Calculations on the elementary step CH3C(CH)(O)O* + * → CH3C(O)O* + CH* on Ru(10-11) with r2SCAN+rVV10//rev-vdW-DF2 (remark: not checked against measurements) yield a reaction energy with each species adsorbed separately of -1.44 eV.